Crystal	System	Theory	Remark	Result
thermal ALD of CoAl on Al/Co-terminated CoAl(110) from CoCp2, then Al(N(CH3)2)3, then H2	doses: 10 Pa for 2 s then 100 Pa for 10 s then 100 Pa for 10 s, with 5 s purges	a mean-field microkinetic model on optB88-vdW//rev-vdW-DF2 (worse than guessing on published processes)	this model missed its lab check; the model has no sink for the precursor's carbon, so any that stays limits growth; self-limited growth, off the film's composition, with solid C favoured; the cycles swing, perhaps falsely, and their mean is taken	net number of Al atoms deposited per unit area per cycle at 400 °C 1.5 atoms/nm²; net number of Co atoms deposited per unit area per cycle at 400 °C 0.59 atoms/nm²
thermal ALD of CuAl2 on Al-terminated θ-CuAl2(001) from Cu(hfac)2, then Al(CH3)2Cl, then H2	doses: 10 Pa for 2 s then 100 Pa for 10 s then 100 Pa for 10 s, with 5 s purges, hfac: hexafluoroacetylacetonate	a mean-field microkinetic model on rev-vdW-DF2 (worse than guessing on published processes)	this model missed its lab check; the precursor already loosens a ligand as it lands; the model has no sink for the precursor's carbon, so any that stays limits growth; saturation is unsure, as dense layers rebuild the surface; no growth of CuAl2, with solid C favoured; that may be false, as this functional puts deposition too far uphill	net number of Al atoms deposited per unit area per cycle at 100 °C 0.00 atoms/nm²; net number of Cu atoms deposited per unit area per cycle at 100 °C 0.00 atoms/nm²
ABC-type thermal RhAl ALD on Al/Rh-terminated RhAl(110) (A: Rh(acac)3, B: Al(CH3)3, C: H2)	doses: 10 Pa for 2 s then 100 Pa for 10 s then 100 Pa for 10 s, with 5 s purges, acac: acetylacetonate	a mean-field microkinetic model on r2SCAN+rVV10//rev-vdW-DF2 (worse than guessing on published processes)	this model missed its lab check; the model has no sink for the precursor's carbon, so any that stays limits growth; no growth of RhAl, with solid Al2O3 favoured; that may be false, as this functional puts deposition too far uphill	net number of Al atoms deposited per unit area per cycle at 100 °C 0.00 atoms/nm²; net number of Rh atoms deposited per unit area per cycle at 100 °C 0.00 atoms/nm²
thermal ALD of Al3Ti on Al-terminated Al3Ti(110) from TiI4, then Al(CH3)3, then H2	doses: 10 Pa for 2 s then 100 Pa for 10 s then 100 Pa for 10 s, with 5 s purges	a mean-field microkinetic model on optB88-vdW//rev-vdW-DF2 (worse than guessing on published processes)	this model missed its lab check; saturation is unsure, as dense layers rebuild the surface; growth, with solid C favoured; the co-reactant alone keeps depositing its own metal	net number of Al atoms deposited per unit area per cycle at 400 °C 0.62 atoms/nm²; net number of Ti atoms deposited per unit area per cycle at 400 °C 0.20 atoms/nm²
Ni(acac)2/Al(C2H5)3 thermal ALD process for NiAl on Al/Ni-terminated NiAl(110)	doses: 10 Pa for 2 s then 100 Pa for 10 s, with 5 s purges, acac: acetylacetonate	a mean-field microkinetic model on rev-vdW-DF2 (worse than guessing on published processes)	this model missed its lab check; the model has no sink for the precursor's carbon, so any that stays limits growth; no growth of NiAl, with solid Al2O3 favoured; that may be false, as this functional puts deposition too far uphill; not yet steady	net number of Al atoms deposited per unit area per cycle at 100 °C 0.00 atoms/nm²; net number of Ni atoms deposited per unit area per cycle at 100 °C 0.015 atoms/nm²
thermal ALD of TiAl on Al-terminated γ-TiAl(110) from TiF4, then Al(N(CH3)2)3, then H2	doses: 10 Pa for 2 s then 100 Pa for 10 s then 100 Pa for 10 s, with 5 s purges	a mean-field microkinetic model on r2SCAN+rVV10//rev-vdW-DF2 (worse than guessing on published processes)	this model missed its lab check; saturation is unsure, as dense layers rebuild the surface; the slab's lower magnetic state isn't used; no growth of TiAl, with solid TiC favoured; that may be false, as this functional puts deposition too far uphill; not yet steady	net number of Al atoms deposited per unit area per cycle at 200 °C -0.013 atoms/nm²; net number of Ti atoms deposited per unit area per cycle at 200 °C 0.011 atoms/nm²; net number of Al atoms deposited per unit area per cycle at 300 °C -0.023 atoms/nm²; net number of Ti atoms deposited per unit area per cycle at 300 °C 0.0092 atoms/nm²
thermal ALD of IrAl on Al/Ir-terminated IrAl(110) from Ir(Me-amd)(CO)2, then Al(C2H5)3	doses: 10 Pa for 2 s then 100 Pa for 10 s, with 5 s purges, Me-amd: N,N'-dimethylacetamidinate	a mean-field microkinetic model on r2SCAN+rVV10//rev-vdW-DF2 (worse than guessing on published processes)	this model missed its lab check; growth from the precursor alone may be false; the precursor already loosens a ligand as it lands; the model has no sink for the precursor's carbon, so any that stays limits growth; unlimited, CVD-like growth from an endless supply of gas, off the film's composition, with solid C favoured	net number of Al atoms deposited per unit area per cycle at 200 °C 0.00 atoms/nm²; net number of Ir atoms deposited per unit area per cycle at 200 °C 4.3 atoms/nm²; net number of Al atoms deposited per unit area per cycle at 300 °C 0.44 atoms/nm²; net number of Ir atoms deposited per unit area per cycle at 300 °C 300 atoms/nm²; net number of Al atoms deposited per unit area per cycle at 400 °C 17 atoms/nm²; net number of Ir atoms deposited per unit area per cycle at 400 °C 3700 atoms/nm²
thermal ALD of RuAl on Al-terminated RuAl(100) from Ru3(CO)12, then Al(CH3)3, then H2	doses: 10 Pa for 2 s then 100 Pa for 10 s then 100 Pa for 10 s, with 5 s purges	a mean-field microkinetic model on rev-vdW-DF2 (worse than guessing on published processes)	this model missed its lab check; growth from the precursor alone may be false; the model has no sink for the precursor's carbon, so any that stays limits growth; no growth of RuAl, with solid C favoured; that may be false, as this functional puts deposition too far uphill	net number of Al atoms deposited per unit area per cycle at 100 °C 0.00 atoms/nm²; net number of Ru atoms deposited per unit area per cycle at 100 °C 0.00 atoms/nm²; net number of Al atoms deposited per unit area per cycle at 200 °C 0.00 atoms/nm²; net number of Ru atoms deposited per unit area per cycle at 200 °C 0.00 atoms/nm²
thermal ALD of Al3Sc on Al/Sc-terminated Al3Sc(111) from Sc(Me-amd)3, then AlH3(N(CH3)3)	doses: 10 Pa for 2 s then 100 Pa for 10 s, with 5 s purges, Me-amd: N,N'-dimethylacetamidinate	a mean-field microkinetic model on optB88-vdW//rev-vdW-DF2 (worse than guessing on published processes)	this model missed its lab check; the precursor already loosens a ligand as it lands; the model has no sink for the precursor's carbon, so any that stays limits growth; saturation is unsure, as dense layers rebuild the surface; no growth of Al3Sc, with solid AlN favoured; that may be false, as this functional puts deposition too far uphill	net number of Al atoms deposited per unit area per cycle at 300 °C 0.00 atoms/nm²; net number of Sc atoms deposited per unit area per cycle at 300 °C 0.00 atoms/nm²